First-principles data

We ran r2SCAN+rVV10 on rescaled r2SCAN geometries on B trapped at a vacancy of N in Ta2N in P-31m (the lowest of the inequivalent N sites) (remark: not checked against measurements; the lowest interstitial has a host atom off its site, which may take a high barrier to reach; in the undisturbed crystal it would dissolve less, bind to vacancies more strongly and perhaps move faster) and found that its common logarithm of the vacancy content per matrix atom that puts half of the B in B–vacancy complexes at 100 °C is -29.6, its common logarithm of the vacancy content per matrix atom that puts half of the B in B–vacancy complexes at 400 °C is -16.3 and its common logarithm of the vacancy content per matrix atom that puts half of the B in B–vacancy complexes at 800 °C is -10.1.

We ran RPBE on rescaled r2SCAN geometries on the V_Al–B complex in Al3Nb in I4/mmm (most stable of the nonequivalent Al vacancy sites) (remark: not checked against measurements) and found that its common logarithm of the vacancy content per matrix atom that puts half of the B in B–vacancy complexes at 100 °C is -25.7, its common logarithm of the vacancy content per matrix atom that puts half of the B in B–vacancy complexes at 400 °C is -15.0 and its common logarithm of the vacancy content per matrix atom that puts half of the B in B–vacancy complexes at 800 °C is -10.0.